Calculated properties

| Compound | Symmetry | Functional | Result |
|---|---|---|---|
| Sc6CoBi2 | P-62m | r²SCAN | nearest neighbours (Sc–Co) 2.66 Å; nearest neighbours (Sc–Bi) 3.07 Å |
| orthorhombic PrCoGe2 | Cmcm, #63 | r²SCAN | nearest neighbours (Co–Ge) 2.29 Å; nearest neighbours (Pr–Ge) 3.16 Å |
| monoclinic ordered Mg3In0.5Ga1.5 | P21/m, #11 | r²SCAN | nearest neighbours (Mg–Ga) 2.85 Å; nearest neighbours (Mg–In) 3.07 Å |
| monoclinic Cs2Ag2SrBr6 | C2/m, #12 | r2SCAN+rVV10 | nearest neighbours (Ag–Br) 2.56 Å; nearest neighbours (Sr–Br) 3.00 Å; nearest neighbours (Cs–Br) 3.62 Å |